a-InGaZnO4 (cooling rate 3 K/ps), O atom (bonded to 2 In and 2 Ga; 3.92 Å from the defect) at interstitial H (charge -1; as a hydroxyl; nearest metals Ga at 2.4 Å, In at 2.5 Å, In at 2.8 Å, In at 3.2 Å and Zn at 3.3 Å) by DFT (r2SCAN) (remark: not checked against measurements; a learned potential made the glass; it may ionize in a larger cell; metals trap two of the electrons, and in HSE06 such forms are almost never as stable as charge +1; includes a lasting rearrangement of the glass; without the cell's charged background, about 0.2 eV higher per unit of positive charge; with the core hole its sign may differ) -> initial-state O 1s binding-energy shift (relative to its element's mean in the defect-free film) 0.09 eV, initial-state O 1s binding-energy shift (relative to the same atom without the defect) 0.33 eV